[optB88-vdW//rev-vdW-DF2] reaction CpH* → (Cp)* + H* on Ni/Si-terminated NiSi(010) (axes b < a < c) (remark: the same calculation in rev-vdW-DF2 missed its lab check): Ea from the adsorbed reactant = 0.94 eV, transition-state energy referenced to the vapour-phase reactant = -1.28 eV
[binary-encounter-Bethe (BEB) theory on Hartree-Fock orbitals with an ωB97M-V threshold] gaseous FeS, name: iron monosulfide (remark: not checked against measurements; Hartree-Fock's electronic state may differ from DFT's): peak total electron-impact ionisation cross-section = 6.86 Å², peak position of the electron-impact ionization cross section = 62 eV